Within r²SCAN, the Cs-Na-Au-Sn compound CsNa4AuSn4 (I-4) is found to have a formation energy of -0.3 eV per atom.

Within r2SCAN+rVV10, KBiGeS4 (P2_1/c) is found to have a formation energy of -0.8 eV per atom.

lutetium yttrium hydride (LuYH3) (Fd-3m) was studied in r²SCAN, where its formation energy equals -0.7 eV per atom.

Rb2SiF6 (rubidium hexafluorosilicate) (P-3m1) was studied in r²SCAN, where its formation energy equals -3.4 eV per atom. In experiments on Rb2SiF6 (Fm-3m), the formation enthalpy is -678.4 kcal/mol (298 K).

Ba2Sr2Mn2Fe2O9 (P4/mmm) was studied in r²SCAN, where its formation energy equals -2.4 eV per atom.

Within r2SCAN+rVV10, RbPbCl3 (rubidium lead trichloride) (P4/mbm) is found to have a formation energy of -1.7 eV per atom.

Within r2SCAN+rVV10, manganese iron selenide (MnFeSe2) (P4_2/nmc) is found to have a formation energy of -0.6 eV per atom.

the Sr-Zn compound SrZn2 (I4/mmm) was studied in r²SCAN, where its formation energy equals -0.2 eV per atom.

Within r²SCAN, titanium niobium rhenium carbide (TiNb3Re4C2) (P4mm) is found to have a formation energy of -0.4 eV per atom.

Within r2SCAN+U, Mg2Ni3O8 (C2/m) (no spin) is found to have a formation energy of -1.3 eV per atom.

Within r²SCAN, KNaO (I4122) is found to have a formation energy of -1.0 eV per atom.

ScSCl (P63mc) was studied in PBE, where its formation energy equals -2.0 eV per atom.

Within r2SCAN+D4, C2NS2Cl3 (P-1) is found to have a formation energy of 0.0 eV per atom.

the V-Ga-Bi compound V14GaBi (F23) was studied in PBEsol, where its formation energy equals 0.0 eV per atom.

Within r²SCAN, VSO4 (Cmcm) is found to have a formation energy of -1.8 eV per atom.

lithium silicide (Li3Si) (P6_3/mmc) was studied in PBE, where its formation energy equals -0.1 eV per atom.